{"formula": "one Re atom on free-standing monolayer 1H-MoS2 with two S vacancies, one in each face and as close as they can be", "case": "at the transition state for passing through", "xc": "r2SCAN+rVV10", "energy penalty for distorting the sheet [eV]": 4.21}
{"formula": "the reaction CHOH* → COH* + H* on Sc/Si-terminated ScSi(010) (axes c < a < b)", "xc": "rev-vdW-DF2", "transition-state C–H bond length for the bond being broken [angstrom]": 1.63, "modulus of the imaginary harmonic frequency of the transition structure on a rigid slab [cm⁻¹]": 937, "q_ads(TS), net Bader charge [e]": -2.03, "ΔZPE‡ (forward) [eV]": -0.18}
{"formula": "amorphous AlOF", "case": "ligand transfer F* + BCl3 → Cl* + BFCl2, which hands Cl to a top Al atom (originally bonded to 4 F and 2 O), 1.39 nm² cell", "xc": "r2SCAN+rVV10", "remark": "not checked against measurements; one site of one small amorphous model; the starting site has a lower form", "pre-reaction adsorption energy, negative for a bound state [eV]": -0.63, "reaction energy from the separated reactants to the separated products [eV]": -0.27, "reaction energy from the separated reactants to the adsorbed products, before desorption [eV]": -0.94, "product desorption energy [eV]": 0.67}
{"formula": "adsorbed platinum cluster of 4 atoms on clean α-Al2O3(0001)", "case": "lowest total energy among the structures sampled, no cluster-surface reaction", "xc": "DFT (PBEsol)", "remark": "the same calculation in r2SCAN+rVV10 missed its lab check; the program warned about an electronic state; the flat form isn't level", "cohesive energy per atom of the adsorbed cluster, including its bonding to the surface, vs. free atoms (positive = bound) [eV]": 4.37}
{"formula": "amorphous gallium-zinc oxide (5:1 Ga:Zn)", "case": "Ga atom (bonded to 4 O; to 5 O without the defect; 3.94 Å from the defect) at an O vacancy (charge 0; the missing O was bonded to 2 Ga and 2 Zn; nearest metals Zn at 1.6 Å, Ga at 1.6 Å, Zn at 2.2 Å, Ga at 2.3 Å and Ga at 3.2 Å)", "xc": "r2SCAN meta-GGA", "remark": "such values missed their lab check; a learned potential made the glass", "⁷¹Ga quadrupole coupling C_Q (eQV_zz/h) [MHz]": 19.9, "quadrupolar asymmetry parameter η_Q": 0.51}
{"formula": "initially bare amorphous HfO2, after adsorbing 5.0 HBr per nm²", "case": "reaction HBr(g) → HBr(surface, split or whole), 1.20 nm² cell", "xc": "r2SCAN+rVV10", "remark": "not checked against measurements; a rebuilt layer, which a real surface needn't reach; one patch of a glass that a learned potential made", "mean energy of reaction for building up this coverage from zero [eV]": -1.66, "ΔE_r averaged over the coverage interval starting at 2.5 nm⁻² and ending at this coverage [eV]": -1.15}
{"formula": "TiN(111) capped by 1 ML O in the next-layer N positions, with one in three O bearing H", "case": "reaction O-H* + Ru(tmm)(CO)3 → O-Ru(CO)3(tmm·H)* (Ru(tmm)(CO)3 = tricarbonyl(trimethylenemethane)ruthenium) at a full inhibitor layer of trimethoxy(propyl)silane (bound by Si(nPr)(OMe)3 + H* → SiC5H13O2* + CH4O; 1.8 per nm²), 10 Pa gas pressure, 1.62 nm² cell", "xc": "transition-state theory on optB88-vdW//r2SCAN+rVV10", "remark": "not checked against measurements; from a constrained structure, not a true saddle; the product can fall back, so it assumes a further step that takes 1 s; with estimated vibrations", "log10(r_net / s⁻¹) per site at 150 °C, competing reactions neglected": -20.9, "log10(r_net / s⁻¹) per site at 250 °C, competing reactions neglected": -19.6, "log10(r_net / s⁻¹) per site at 350 °C, competing reactions neglected": -18.6}
{"formula": "gas-phase reaction CH3CH(CH3)NCHCH3 → CH3CHCH2 + CH3CHNH", "xc": "optB88-vdW//PBE0-D3(BJ)", "remark": "not checked against measurements", "reaction enthalpy at 298 K [kJ mol⁻¹]": 87.7}